DFT results

Compound & Space group & Method & Result \\
\hline
Ga9Co4Ti11 & Cmmm & r²SCAN & n(Ga 4p) per atom summed over filled states 2.5; centre of gravity of the occupied Ga 4p states with respect to the Fermi energy -3.25 eV \\
KIBr6 & P1 & r2SCAN+rVV10 shifted to the HSE06 gap & calculated absorption onset energy minus bandgap 0.40 eV; photon energy at which the direct absorption coefficient reaches 10 μm⁻¹ 3.06 eV; optical absorption coefficient for vertical transitions at a wavelength of 589 nm 0.00 per μm; ideal PCE at 0.5 μm absorber thickness (direct transitions only) 8.4 % \\
ZnCu2Ni & I-4m2 & r²SCAN & elastic stiffness constant C11 215 GPa; elastic stiffness constant C12 137 GPa; elastic stiffness constant C13 147 GPa; elastic stiffness constant C33 204 GPa; elastic stiffness constant C44 101 GPa; elastic stiffness constant C66 96.2 GPa \\
RhCaSi4 & C2/m & r²SCAN & first-neighbor distance r(Rh–Si) 2.33 Å; first-neighbor distance r(Ca–Si) 2.98 Å \\